r2SCAN+rVV10 gives Cu2Ge3As2Te2 [Cmc21] a shear modulus G of 33 GPa and an E of 86 GPa.
r2SCAN+rVV10 predicts that Pd<sub>5</sub>TlTe<sub>2</sub> [I4/mmm, no. 139] has a theoretical density of 10.45 g/cc, an E<sub>coh</sub> per atom of 3.91 eV atom⁻¹ and a N(E<sub>F</sub>) of 0.527 per eV per atom.
r2SCAN+U predicts that NiSn(BO<sub>3</sub>)<sub>2</sub> [R-3, no. 148] (remark: without scattering by spins) has a r2SCAN+U phonon thermal conductivity in the a direction at 300 K from Boltzmann transport theory of 18.33 W/mK, a b-axis lattice thermal conductivity κ<sub>l</sub> at T = 300 K from Boltzmann transport theory at the r²SCAN+U level of 18.33 W/mK, a phonon thermal conductivity in the c direction at 300 K from the BTE with r2SCAN+U force constants of 14.60 W/mK, a maximum directional κ<sub>L</sub> at 300 K from the r2SCAN+U phonon Boltzmann transport equation of 18.33 W/mK and an average lattice thermal conductivity of the isotopically pure crystal at 300 K (BTE, r2SCAN+U) of 17.81 W/mK.
r2SCAN meta-GGA predicts that HeSi [Fd-3m, no. 227] has a heat of formation of 0.50 eV atom⁻¹.
r2SCAN meta-GGA gives the CuAsTeSe(102) surface [P2<sub>1</sub>/m, no. 11] a surface energy γ of 0.13 J/m^2.
Meep, on r2SCAN+rVV10 with the gap of HSE06 predicts that Na<sub>3</sub>Se<sub>4</sub> [P1, no. 1] (gap: HSE06) has a mask ΔBF between two pitches of 10.6 nm and an image contrast of the mask's dense lines of 100 %.
r2SCAN meta-GGA predicts that TaWN2 [P63/mmc] has a bulk modulus of 380 GPa.
r2SCAN meta-GGA predicts that PtSiP<sub>4</sub> [P2<sub>1</sub>/c, no. 14] has a net spin moment of 0.00 Bohr magnetons per atom.
r2SCAN+rVV10 gives CsIn<sub>2</sub>Sb<sub>2</sub> [Immm, no. 71] a bulk modulus of 21 GPa.
HSE06 hybrid DFT gives LiLuTi2O6 [Pmc21] a computed E<sub>g</sub>^dir of 5.02 eV.
r2SCAN meta-GGA predicts that RuC [F-43m] has a computed E<sub>g</sub>^dir of 1.18 eV.
r2SCAN meta-GGA predicts that the Zn<sub>2</sub>Sn<sub>3</sub>O<sub>8</sub>(100) surface [C2/m, no. 12] has a surface energy γ of 0.37 J/m^2.
anisotropic Eliashberg theory in r2SCAN predicts that LiLa<sub>2</sub>Mg<sub>16</sub> [R3m, no. 160] has a r2SCAN superconducting critical temperature from the anisotropic Eliashberg equations of 0.0 K.
DFT (PBEsol) gives Hf<sub>4</sub>CN<sub>3</sub> [Pmmm, no. 47] a theoretical density of 13.72 g/cc, a decomposition energy (negative if stable) of 4 meV atom⁻¹ and a N(E<sub>F</sub>) of 0.27 per eV per atom.
r2SCAN meta-GGA predicts that CoNiH2 [Pmma] has a theoretical density of 7.83 g/cc, a decomposition energy (negative if stable) of 107 meV atom⁻¹, an E<sub>coh</sub> per atom of 3.42 eV atom⁻¹ and a N(E<sub>F</sub>) of 0.51 per eV per atom.
r2SCAN, with independent particles gives TiNb<sub>2</sub>O<sub>3</sub> [P4/mmm, no. 123] an extinction coefficient κ of the film at a wavelength of 365 nm of 2.23 and a n<sub>film</sub>(365 nm) of 1.97.
r2SCAN+rVV10 gives CoSn3F3 [R3m] a mean atomic volume of 17.3 A^3/atom.
Ziman's formula (on r2SCAN's electron-phonon coupling, with PBEsol's spin-orbit correction) gives Zr2Sn [I4/mcm] (spin-orbit: if heavy) a temperature coefficient of the phonon-limited resistivity at 300 K (r2SCAN, with any spin-orbit correction) of 0.355 % per K.
PBE0 predicts that Ba<sub>6</sub>SrTh(BO<sub>3</sub>)<sub>6</sub> [R-3, no. 148] has a computed energy band gap of 6.77 eV.
HSE06 hybrid DFT gives InP8N14 [Pmm2] a computed energy band gap of 4.37 eV.
HSE06 hybrid DFT predicts that CdZn4O5 [P-4m2] has a theoretical density of 5.93 g/cc and a decomposition energy (negative if stable) of 28 meV atom⁻¹.
r2SCAN+rVV10 predicts that SiO(SeO<sub>3</sub>) [P2<sub>1</sub>/c, no. 14] has a theoretical density of 3.37 g/cc, a decomposition energy (negative if stable) of 73 meV atom⁻¹ and an E<sub>coh</sub> per atom of 4.96 eV atom⁻¹.
r2SCAN meta-GGA predicts that CaPt<sub>3</sub>Si [P4mm, no. 99] has a bulk modulus of 150 GPa.
r2SCAN meta-GGA predicts that A15 Nb<sub>3</sub>Si has a theoretical density of 7.69 g/cc, a decomposition energy (negative if stable) of 84 meV atom⁻¹, an E<sub>coh</sub> per atom of 6.40 eV atom⁻¹ and a N(E<sub>F</sub>) of 1.30 per eV per atom. In the lab, Nb3Si (Ti3P type, P42/n) shows a density of 7.53 g/cm³.